Compound	Space group	Functional	Line resistivity at 8 nm linewidth and 300 K (square cross-section, r2SCAN) [μΩ-cm]
cubic Laves phase SrPd2	Fd-3m	DFT (r2SCAN)	56.5
Ti$_3$B$_4$	Immm	DFT (r2SCAN)	15.8
HfGeTe	P4/nmm	DFT (r2SCAN)	70.4
NaCa$_2$Cu$_3$Sb$_3$	P$\bar{6}$m2	DFT (r2SCAN)	25.4